Calculated properties

r²SCAN predicts that titanium monotelluride (TiTe) in P6_3/mmc has a K_0 of 59 GPa.